First-principles data

Cu3Zr4 [I4/mmm]
functional: DFT (r2SCAN)
mean Bader charge on copper atoms: -0.90 e

Bi12Pt4Ba [Im-3]
functional: r2SCAN+rVV10
mean Bader charge on barium atoms: 1.26 e
mean Bader charge on platinum atoms: -0.90 e
mean Bader charge on bismuth atoms: 0.19 e